DFT results

Si₅₂N₅₆H₁₆ model of Si-rich a-SiN:H with 13% hydrogen content, reaction Si-N + H2 → Si-H + H-N of one molecule with one Si-N bond, at one 1.79 Å bond picked for a low product, with the attacked Si bonded to 3 N and 1 Si, and the leaving N to 3 Si at angles of 111° and 128° to the bond
functional: r2SCAN+rVV10
remark: the glass is a bond-switching model
ZPE(pre-reaction complex) − ZPE(free molecule) − ZPE(empty glass): 0.12 eV
zero-point energy correction to the transition-state energy relative to the free gas and the empty glass: 0.10 eV
ZPE correction to ΔE_rxn (relative to the separated gas molecule and glass): 0.30 eV

Al₂O₃ glass, reaction Al-O + CH3OH → Al-OCH3 + H-O of one molecule with one Al-O bond, attack at the Al of one AlO4 unit, on a typical 1.81 Å bond whose leaving O is shared by 4 Al at 105°, 106° and 109° to it
functional: r2SCAN+rVV10
remark: a learned potential made the glass; other bonds change too; includes a lasting rearrangement of the glass
ZPE(pre-reaction complex) − ZPE(free molecule) − ZPE(empty glass): 0.19 eV
ZPE correction to ΔE_rxn (relative to the separated gas molecule and glass): 0.21 eV

Si₄₄N₆₂H₂₆ supercell representing amorphous SiN:H with 20 at% H, reaction Si-H + H2S → Si-SH + H2 of one molecule with one Si-H bond, one 1.48 Å bond chosen for a low-energy final state, first coordination shell 1 H + 3 N around the attacked Si and 1 Si around the leaving H
functional: r2SCAN+rVV10
remark: the glass is a bond-switching model
ZPE(pre-reaction complex) − ZPE(free molecule) − ZPE(empty glass): 0.05 eV
zero-point energy correction to the transition-state energy relative to the free gas and the empty glass: -0.03 eV
ZPVE correction to the reaction energy (free molecule and guest-free glass as reactants, by-product released to the gas phase): -0.11 eV

La₂Si₂O₇ glass, reaction La-O + H2O → La-OH + H-O of one molecule with one La-O bond, for cleavage of one typical La–O bond of length 2.64 Å, La center bound to 8 O, departing O bound to 1 Si and 3 La, angles at O of 94°, 98° and 113° to the bond
functional: r2SCAN+rVV10
remark: a learned potential made the glass; other bonds change too
ZPE(pre-reaction complex) − ZPE(free molecule) − ZPE(empty glass): 0.13 eV

fluorosilicate glass (SiOF) with 7% F (modelled as Si36F8O68), reaction Si-F + HF → Si-F + HF of one molecule with one Si-F bond, at one 1.58 Å bond picked for a low transition state, with the attacked Si bonded to F at 1.58, O at 1.60, O at 1.61 and O at 1.61 Å, and the leaving F to Si at 1.58 Å, the 1st of 2 such
functional: r2SCAN+rVV10
remark: the glass is a bond-switching model
ZPE(pre-reaction complex) − ZPE(free molecule) − ZPE(empty glass): 0.07 eV
zero-point energy correction to the transition-state energy relative to the free gas and the empty glass: 0.00 eV

hydrogenated amorphous silicon carbonitride (a-SiCN:H, 39 at.% H, Si₃₆N₂₂C₂₈H₅₄ cell), reaction Si-CH3 + CH3OH → Si-OCH3 + CH4 of one molecule with one Si-CH3 bond, for one 1.86 Å bond chosen to give a low-energy product, with 1 H, 2 N and 1 C around the Si under attack and 3 H plus 1 Si around the leaving C, at 105°, 107° and 120° to the bond
functional: r2SCAN+rVV10
remark: the glass is a bond-switching model
ZPE(pre-reaction complex) − ZPE(free molecule) − ZPE(empty glass): 0.08 eV
zero-point energy correction to the transition-state energy relative to the free gas and the empty glass: -0.05 eV
ZPVE correction to the reaction energy (free molecule and guest-free glass as reactants, by-product released to the gas phase): -0.03 eV

PSG with a 1:8 P:Si atomic ratio (modeled as Si₃₂P₄O₇₄), reaction P=O + H2O → P(OH)-OH of one molecule with one P=O bond, attack on P at one representative 1.45 Å double bond whose O is attached to 1 P, with P–O distances of 1.45, 1.55, 1.55 and 1.59 Å around the attacked atom
functional: r2SCAN+rVV10
remark: the glass is a bond-switching model
ZPE(pre-reaction complex) − ZPE(free molecule) − ZPE(empty glass): 0.09 eV
zero-point energy correction to the transition-state energy relative to the free gas and the empty glass: 0.01 eV
ZPE correction to ΔE_rxn (relative to the separated gas molecule and glass): 0.14 eV

borosilicate glass with four B to 15 Si (modelled as Si30B8O72), reaction Si-O + H2O → Si-OH + H-O of one molecule with one Si-O bond, at one 1.63 Å bond picked for a low transition state and for a low product, with the attacked Si bonded to 4 O, and the leaving O to 1 B and 1 Si at an angle of 137° to the bond
functional: r2SCAN+rVV10
remark: the glass is a bond-switching model
ZPE(pre-reaction complex) − ZPE(free molecule) − ZPE(empty glass): 0.09 eV
zero-point energy correction to the transition-state energy relative to the free gas and the empty glass: 0.03 eV
ZPE correction to ΔE_rxn (relative to the separated gas molecule and glass): 0.13 eV

carbon-doped oxide (SiCOH) with one CH3 for every three Si (amorphous Si₃₀C₁₀O₅₅H₃₀ model), reaction Si-O + NH3 → Si-NH2 + H-O of one molecule with one Si-O bond, for one representative 1.61 Å Si–O bond, attacked Si coordinated by 4 O, leaving O by 2 Si, Si–O–Si angle 132°
functional: r2SCAN+rVV10
remark: the glass is a bond-switching model
ZPE(pre-reaction complex) − ZPE(free molecule) − ZPE(empty glass): 0.06 eV
zero-point energy correction to the transition-state energy relative to the free gas and the empty glass: -0.01 eV
ZPE correction to ΔE_rxn (relative to the separated gas molecule and glass): 0.08 eV

amorphous SiO₂ with one OH group per six Si atoms (Si₃₆O₇₅H₆ model), reaction Si-O + HCl → Si-Cl + H-O of one molecule with one Si-O bond, single 1.64 Å bond picked for low TS energy, attacked Si 4-fold coordinated by O, leaving O 2-fold coordinated by Si, bond angle at that O 125°
functional: r2SCAN+rVV10
remark: the glass is a bond-switching model
ZPE(pre-reaction complex) − ZPE(free molecule) − ZPE(empty glass): 0.04 eV
ZPE correction to ΔE_rxn (relative to the separated gas molecule and glass): 0.14 eV

OSG (SiCOH) with a Si-CH₂-Si to Si-O-Si ratio of 1:3 (Si₃₂C₁₆O₄₈H₃₂ cell), reaction Si-O + HF → Si-F + H-O of one molecule with one Si-O bond, at one Si–O–Si linkage of 162°, 1.62 Å breaking bond selected for a low-energy final state, target Si bonded to 4 O, leaving O to 2 Si
functional: r2SCAN+rVV10
remark: the glass is a bond-switching model
ZPE(pre-reaction complex) − ZPE(free molecule) − ZPE(empty glass): 0.08 eV
zero-point energy correction to the transition-state energy relative to the free gas and the empty glass: 0.01 eV
ZPE correction to ΔE_rxn (relative to the separated gas molecule and glass): 0.11 eV

amorphous HfSiO4, reaction Hf-O + H2O → Hf-OH + H-O of one molecule with one Hf-O bond, at one 2.01 Å bond picked for a low transition state, with the attacked Hf bonded to 6 O, and the leaving O to 1 Si and 1 Hf at an angle of 103° to the bond
functional: r2SCAN+rVV10
remark: a learned potential made the glass; other bonds change too
ZPE(pre-reaction complex) − ZPE(free molecule) − ZPE(empty glass): 0.11 eV